First-principles data

Compound & Symmetry & Case & Method & Result \\
\hline
Al₃AsTe₃ & No. 8 & calculated at 300 K & r2SCAN+rVV10 & Λ_median of heat-carrying phonons 45 nm; v_median of heat-carrying phonons 1.7 km s⁻¹; thermal-conductivity-weighted median phonon lifetime 27 ps \\
calcium tantalum oxynitride & No. 26 & - & r2SCAN meta-GGA & rms vibrational amplitude of calcium along a single axis at T = 0 K 0.049 Å; rms vibrational amplitude of tantalum along a single axis at T = 0 K 0.027 Å; rms vibrational amplitude of oxygen along a single axis at T = 0 K 0.057 Å; rms vibrational amplitude of nitrogen along a single axis at T = 0 K 0.055 Å \\